Simulation summary

According to r2SCAN+rVV10, wurtzite AlN with Zn on 16.7% of the cation sites and Hf on 16.7% of the cation sites ((0001) film at +2% biaxial strain, one quasi-random Al32Zn8Hf8N48 cell) has a cell volume per cation of 23.05 Å3, an axial ratio c/a of 1.511, a ⟨u⟩ of 0.3959 and an average in-plane normal stress, (σ_1 + σ_2)/2, tension positive of 6.4 GPa.
At the r2SCAN+rVV10 level, Pca2₁ ZrO₂ with 6.25% Ti on the cation sites (in-plane cell vectors of the polar phase's (001) plane scaled by 0% biaxial strain, own orientation of lowest energy, one special quasi-random Zr₃₀Ti₂O₆₄ cell) shows a cell volume per cation of 33.62 Å3 and an average in-plane normal stress, (σ_1 + σ_2)/2, tension positive of -0.1 GPa.
At the r2SCAN+rVV10 level, ZrO₂:Sr (Pca2₁, 3.12% cation-site substitution, 1.56% of O sites vacant for charge balance) (film orientation (001), -2% biaxial strain, Zr₃₁SrO₆₃ simulation cell, one quasi-random structure) shows a cell volume per cation of 33.25 Å3, an avg. polar displacement of anions vs. ideal fluorite lattice sites of 0.299 Å and an average in-plane normal stress, (σ_1 + σ_2)/2, tension positive of -9.2 GPa.
According to r2SCAN+rVV10, wurtzite Al₀.₆₇Sc₀.₃₃N doped with 4.17% Gd on the cation sites (relaxed lattice parameters and positions (zero stress), one Al₃₀Sc₁₆Gd₂N₄₈ SQS, no configurational averaging) has a cell volume per cation of 23.57 Å3, an axial ratio c/a of 1.520 and a ⟨u⟩ of 0.3975.
At the r2SCAN+rVV10 level, polar o-HfO₂ co-doped on the cation sublattice with Al (12.5%) and Nb (12.5%) (relaxed lattice parameters and positions (zero stress), one Hf₂₄Al₄Nb₄O₆₄ SQS, no configurational averaging) shows a cell volume per cation of 32.66 Å3 and an avg. polar displacement of anions vs. ideal fluorite lattice sites of 0.210 Å.
At the r2SCAN+rVV10 level, (Zn, Si)-codoped GaN in the rocksalt structure (8.33% and 8.33% of cation sites, respectively) (relaxed lattice parameters and positions (zero stress), one Ga₄₀Zn₄Si₄N₄₈ SQS, no configurational averaging) shows a cell volume per cation of 18.46 Å3.
According to r2SCAN+rVV10, strontium-doped Hf₀.₅Zr₀.₅O₂, monoclinic P21/c polymorph, 3.12% cation-site substitution, 1.56% of O sites vacant as compensation (in-plane cell vectors of the polar phase's (111) plane scaled by +1% biaxial strain, own orientation of lowest energy, one special quasi-random Zr₁₆Hf₁₅SrO₆₃ cell) has a cell volume per cation of 33.37 Å3 and an average in-plane normal stress, (σ_1 + σ_2)/2, tension positive of -5.0 GPa.
At the r2SCAN+rVV10 level, Pca2₁ HfO₂ with 6.25% Si on the cation sites (Hf₃₀Si₂O₆₄ SQS (one configuration), (001) film strained biaxially by -2%, collective polarization reversal, o-t-o path) (remark: the tetragonal structure is distorted) shows a volume per cation at the transition state of 32.16 Å3 and a calculated E_gap (at the transition state) of 4.82 eV.
At the r2SCAN+rVV10 level, Ti-doped orthorhombic Pbcn HfO₂ with 6.25% of cation sites doped (in-plane cell vectors of the polar phase's (001) plane scaled by -1% biaxial strain, own orientation of lowest energy, one special quasi-random Hf₃₀Ti₂O₆₄ cell) shows a cell volume per cation of 36.13 Å3 and an average in-plane normal stress, (σ_1 + σ_2)/2, tension positive of 1.8 GPa.
At the r2SCAN+rVV10 level, wurtzite GaN with Er on 25% of the cation sites (stress-free, one quasi-random Ga36Er12N48 cell) shows a cell volume per cation of 25.26 Å3, an axial ratio c/a of 1.580 and a ⟨u⟩ of 0.3855.
At the r2SCAN+rVV10 level, wurtzite AlN with Ca on 16.7% of the cation sites and Zr on 16.7% of the cation sites ((0001) film at 0% biaxial strain, one quasi-random Al32Ca8Zr8N48 cell) shows a cell volume per cation of 24.35 Å3, an axial ratio c/a of 1.557, a ⟨u⟩ of 0.3902 and an average in-plane normal stress, (σ_1 + σ_2)/2, tension positive of 0.0 GPa.
At the r2SCAN+rVV10 level, antipolar orthorhombic (Pbca) ZrO2 with Ce on 6.25% of the cation sites (stress-free, one quasi-random Zr30Ce2O64 cell) shows a cell volume per cation of 34.12 Å3.
According to r2SCAN+rVV10, wurtzite GaN doped with 33.3% La on the cation sites (film orientation (0001), +3% biaxial strain, Ga₃₂La₁₆N₄₈ simulation cell, one quasi-random structure) has a cell volume per cation of 28.99 Å3, an axial ratio c/a of 1.517, a ⟨u⟩ of 0.3939 and an average in-plane normal stress, (σ_1 + σ_2)/2, tension positive of 5.0 GPa.
At the r2SCAN+rVV10 level, wurtzite GaN with Mg on 2.08% of the cation sites and O on 2.08% of the anion sites (zero pressure, single Ga₄₇MgN₄₇O SQS realization, uniform (no nucleation or domain walls) switching through the layered hexagonal structure) shows a volume per cation at the transition state of 22.21 Å3, a c/a at the transition state of 1.421 and a calculated E_gap (at the transition state) of 1.90 eV.
According to r2SCAN+rVV10, wurtzite Al₀.₈₃Sc₀.₁₇N doped with 50% Ga on the cation sites (relaxed lattice parameters and positions (zero stress), one Ga₂₄Al₁₆Sc₈N₄₈ SQS, no configurational averaging) has a cell volume per cation of 22.89 Å3, an axial ratio c/a of 1.598 and a ⟨u⟩ of 0.3820.
According to r2SCAN+rVV10, scandium-doped wurtzite GaN, 16.7% of cation sites, column-ordered along the c direction (unstressed, Ga₄₀Sc₈N₄₈ simulation cell, collective (uniform) polarization switching through a layered hexagonal intermediate structure) has a volume per cation at the transition state of 22.72 Å3, a c/a at the transition state of 1.361 and a calculated E_gap (at the transition state) of 1.99 eV.
According to r2SCAN+rVV10, wurtzite GaN with In on 8.33% of the cation sites (stress-free, one quasi-random Ga44In4N48 cell) has a cell volume per cation of 23.23 Å3, an axial ratio c/a of 1.627 and a ⟨u⟩ of 0.3770.
According to r2SCAN+rVV10, the monoclinic polymorph of HfO₂ (space group P21/c) (epitaxially strained to the (111) plane of the polar phase at +3% biaxial strain, in its own lowest-energy orientation) has a cell volume per cation of 33.58 Å3 and an average in-plane normal stress, (σ_1 + σ_2)/2, tension positive of 0.6 GPa.
At the r2SCAN+rVV10 level, polar o-HfO₂ co-doped on the cation sublattice with Y (3.12%) and Ta (3.12%) (0 GPa, one Hf₃₀YTaO₆₄ quasirandom supercell, spatially uniform +P to −P switching, cross-plane oxygen motion through Pbcm) shows a volume per cation at the transition state of 32.40 Å3 and a calculated E_gap (at the transition state) of 4.31 eV.
According to r2SCAN+rVV10, ZrO₂:Mg (Pca2₁, 3.12% cation-site substitution, 1.56% of O sites vacant for charge balance) (ε = +1% (biaxial), (001) film, Zr₃₁MgO₆₃ SQS supercell, uniform P reversal, spacer and polar layers trading places) has a volume per cation at the transition state of 34.39 Å3 and a calculated E_gap (at the transition state) of 4.37 eV.
According to r2SCAN+rVV10, (Mg, Hf)-codoped GaN in the rocksalt structure (12.5% and 12.5% of cation sites, respectively) (relaxed lattice parameters and positions (zero stress), one Ga₃₆Mg₆Hf₆N₄₈ SQS, no configurational averaging) has a cell volume per cation of 19.60 Å3.
At the r2SCAN+rVV10 level, wurtzite AlN alloyed with La at 25% of cation sites, with La filling contiguous (0001) planes in turn (unstressed, Al₃₆La₁₂N₄₈ simulation cell, collective (uniform) polarization switching through a layered hexagonal intermediate structure) (remark: the band's highest image may be no saddle) shows a volume per cation at the transition state of 27.75 Å3, a c/a at the transition state of 1.296 and a calculated E_gap (at the transition state) of 1.28 eV.
At the r2SCAN+rVV10 level, ZrO₂:Ca (Pca2₁, 3.12% cation-site substitution, 1.56% of O sites vacant for charge balance) (film orientation (001), +1% biaxial strain, Zr₃₁CaO₆₃ simulation cell, one quasi-random structure) shows a cell volume per cation of 34.54 Å3, an avg. polar displacement of anions vs. ideal fluorite lattice sites of 0.266 Å and an average in-plane normal stress, (σ_1 + σ_2)/2, tension positive of 4.1 GPa.
According to r2SCAN+rVV10, ZrO₂:Sc (Pca2₁, 6.25% cation-site substitution, 1.56% of O sites vacant for charge balance) (film orientation (111), +3% biaxial strain, Zr₃₀Sc₂O₆₃ simulation cell, one quasi-random structure) (remark: the polar phase is strongly distorted) has a cell volume per cation of 34.94 Å3, an avg. polar displacement of anions vs. ideal fluorite lattice sites of 0.208 Å and an average in-plane normal stress, (σ_1 + σ_2)/2, tension positive of 7.2 GPa.
According to r2SCAN+rVV10, wurtzite ZnO with Cd on 41.7% of the cation sites (stress-free, one quasi-random Zn28Cd20O48 cell) has a cell volume per cation of 26.67 Å3, an axial ratio c/a of 1.595 and a ⟨u⟩ of 0.3827.
According to r2SCAN+rVV10, wurtzite Al₀.₈₃Sc₀.₁₇N doped with 8.33% In on the cation sites (zero pressure, single Al₃₆Sc₈In₄N₄₈ SQS realization, uniform (no nucleation or domain walls) switching through the layered hexagonal structure) has a volume per cation at the transition state of 21.49 Å3, a c/a at the transition state of 1.279 and a calculated E_gap (at the transition state) of 2.67 eV.
At the r2SCAN+rVV10 level, Al/Si co-doped Hf₀.₅Zr₀.₅O₂ (6.25/3.12 cat.%, antipolar o-phase, Pbca) with 1.56% of its O sites vacant for charge balance (relaxed lattice parameters and positions (zero stress), one Zr₁₅Hf₁₄Al₂SiO₆₃ SQS, no configurational averaging) shows a cell volume per cation of 32.76 Å3.
At the r2SCAN+rVV10 level, wurtzite GaN with Mg on 4.17% of the cation sites and Ge on 4.17% of the cation sites (stress-free, one quasi-random Ga44Mg2Ge2N48 cell) shows a cell volume per cation of 22.69 Å3, an axial ratio c/a of 1.628 and a ⟨u⟩ of 0.3770.
At the r2SCAN+rVV10 level, wurtzite Al₀.₆₇Sc₀.₃₃N doped with 12.5% Y on the cation sites (relaxed lattice parameters and positions (zero stress), one Al₂₆Sc₁₆Y₆N₄₈ SQS, no configurational averaging) shows a cell volume per cation of 24.56 Å3, an axial ratio c/a of 1.485 and a ⟨u⟩ of 0.4056.
At the r2SCAN+rVV10 level, zinc blende GaN with Sc on 58.3% of the cation sites (stress-free, one quasi-random Sc28Ga20N48 cell) shows a cell volume per cation of 26.10 Å3.
At the r2SCAN+rVV10 level, polar orthorhombic (Pca21) Hf0.5Zr0.5O2 with Ta on 3.12% of the cation sites and N on 1.56% of the anion sites (stress-free, one quasi-random Zr16Hf15TaO63N cell, uniform polarization reversal with oxygen crossing the cation planes, through Pbcm) shows a volume per cation at the transition state of 32.66 Å3 and a calculated E_gap (at the transition state) of 4.08 eV.
At the r2SCAN+rVV10 level, tetragonal P42/nmc HfO₂ with Al and Ta substituting 6.25% and 6.25% of the cations, respectively (in-plane cell vectors of the polar phase's (001) plane scaled by 0% biaxial strain, own orientation of lowest energy, one special quasi-random Hf₂₈Al₂Ta₂O₆₄ cell) (remark: the tetragonal cell is distorted, and is tetragonal only on average) shows a cell volume per cation of 33.06 Å3 and an average in-plane normal stress, (σ_1 + σ_2)/2, tension positive of -1.6 GPa.